Computed values

The reaction [C5HF6O2]* + Mo(CO)6 → [C5HF6O2]Mo(CO)5* + CO at a full inhibitor layer of hexafluoroacetylacetone (enol) (bound by Hhfac → C5HO2F6* + ½ H2; 2.8 per nm²), less one molecule per cell, on bare (100) face of TiN (surface cell area 1.78 nm², p = 10 Pa) was studied in transition-state theory on optB88-vdW//r2SCAN+rVV10 (remark: not checked against measurements; from a constrained structure, not a true saddle; its electronic state is in doubt; the final products' energy is unknown; with estimated vibrations), where its log10 of net reaction events per site per second at 150 °C, disregarding competing reactions equals -30.3, its log10 of net reaction events per site per second at 250 °C, disregarding competing reactions equals -24.9 and its log10 of net reaction events per site per second at 350 °C, disregarding competing reactions equals -21.2.
The reaction CoCp(CO)2 → Co(C5H5)(CO)* + CO (CoCp(CO)2 = dicarbonyl(cyclopentadienyl)cobalt) on OH-terminated amorphous HfO2 (6.7 OH nm⁻²) (1.19 nm² of surface per supercell) was studied in HSE06-D3(BJ)//r2SCAN+rVV10 (remark: r2SCAN+rVV10 missed its lab check on barriers; a higher saddle may lie on the way; one patch of a glass that a learned potential made; other bonds change too; the saddle may be that of another motion), where its surface reaction barrier starting from the adsorbed state equals 1.47 eV and its energy of the transition state with respect to the separated reactants equals 0.37 eV.
The reaction HfCl4 → HfCl3* + Cl* at a full inhibitor layer of aniline (bound by aniline → C6H6N* + ½ H2; 3.3 per nm²), less one molecule per cell, on bare Ru(10-10) (0.92 nm² cell, gas at 10 Pa) was studied in transition-state theory on r2SCAN+rVV10 (remark: not checked against measurements; r2SCAN+rVV10's magnetism here may be an artefact; the product can fall back, so it assumes a further step that takes 1 s; with estimated vibrations), where its log10 of net reaction events per site per second at 150 °C, disregarding competing reactions equals 4.1, its log10 of net reaction events per site per second at 250 °C, disregarding competing reactions equals 4.0 and its log10 of net reaction events per site per second at 350 °C, disregarding competing reactions equals 3.4.
Within transition-state theory on optB88-vdW//r2SCAN+rVV10, MoOCl4 adsorbed on a full inhibitor layer of aniline (bound by aniline → C6H6N* + ½ H2; 2.7 per nm²) on bare (110) face of tungsten (surface cell area 1.48 nm², p = 10 Pa) (remark: not checked against measurements; the inhibitors move aside, over an unknown barrier; with estimated vibrations) is found to have a log10(θ) at adsorption-desorption equilibrium for the intact molecule, 400 °C, reactions ignored of 0.0.
Within optB88-vdW//r2SCAN+rVV10, the reaction [C4H12NSi]* + RuCpEt(CO)2 → [C4H12NSi]Ru(C5H5)Et(CO)* + CO (RuCpEt(CO)2 = dicarbonyl(cyclopentadienyl)(ethyl)ruthenium) at a full inhibitor layer of bis(dimethylamino)dimethylsilane (bound by SiMe2(NMe2)2 + H* → SiC4H12N* + C2H7N; 2.1 per nm²), less one molecule per cell, on OH-terminated amorphous SiO2 (4.1 OH nm⁻²) (1.45 nm² of surface per supercell) (remark: not checked against measurements; an unconfirmed saddle; one patch of a glass that a learned potential made; the reference layer relaxed to a lower form; the slab has a lower form) is found to have an energy of the transition state with respect to the separated reactants of 1.59 eV and a surface reaction barrier starting from the adsorbed state of 2.61 eV.